| Compound | Space group | Case | Functional | Result |
|---|---|---|---|---|
| Ni3Fe3Cu2 | Cmmm | - | DFT-HSE06 | average DOS within approximately ±0.4 eV of the Fermi level 0.329 states/eV per atom; spin polarisation in the vicinity of the Fermi level -35.91 %; arithmetic mean of the Voigt and Reuss shear moduli 56.84 GPa; Hill Young's modulus EH 142.7 GPa; largest atomic spin magnetic moment 3.322 Bohr magnetons; Voigt-Reuss-Hill Poisson ratio ν_VRH 0.255 |
| VCoPt14 | P4/mmm | neutral Pt vacancy (site 4 of 5), 32-atom cell | DFT-PBEsol | average DOS within approximately ±0.4 eV of the Fermi level 1.196 states/eV per atom; spin polarisation in the vicinity of the Fermi level -9.18 %; total magnetic moment per cell 5.832 Bohr magnetons; largest atomic spin magnetic moment 2.004 Bohr magnetons |